Computed values

| Crystal | Space group | System | Functional | E_form [eV] |
|---|---|---|---|---|
| SiGe | Cm | neutral Ge vacancy (site 1 of 6), 36-atom cell, Ge-rich | PET-OMAD-S (machine-learned potential) | 2.63 |
| MgMn₄O₆ | P1̄ | neutral O interstitial, 33-atom cell, from the pure elements | DFT (PBEsol) | -1.66 |